We ran DD-PBE0 on V_O in low-density a-InGaZnO₄ (5.24 g/cm³) (remark: a learned potential made the glass; not checked against measurements) and found that its standard deviation across samples of the long-range diffusion barrier starting from the lowest-energy site, charge +2 is 0.27 eV.